Within DFT-HSE06, the Mg_{Hf}-W_{Hf} associate in monoclinic hafnium dioxide [P2_1/c, #14] (charge +1, spin 1/2, about C1 symmetry, nucleus: W with 7 O at 1.80 to 2.24 Å, part of the defect, 3.7 Å from the atom with the most spin) (remark: transition-metal guests' couplings missed their lab check; this charge is never the stable one; the isotropic part lacks core polarization; in a test radical the isotropic part was over 25% off the all-electron value) is found to have an anisotropic ¹⁸³W hyperfine coupling constant b (A∥ = a + 2b) of 0.03 MHz. Within DFT-HSE06, Al on Zr's site next to W on Hf's site in HfZrO4 [Pc] (polar orthorhombic phase, Hf and Zr in alternate (001) planes, charge -2, spin 3/2, about C1 symmetry, nucleus: W with 6 O at 2.08 to 2.24 Å, part of the defect and with the most spin) (remark: transition-metal guests' couplings missed their lab check; the orbital term is left out, and may be large; the isotropic part lacks core polarization; in a test radical the isotropic part was over 25% off the all-electron value) is found to have an anisotropic ¹⁸³W hyperfine coupling constant b (A∥ = a + 2b) of -2.45 MHz.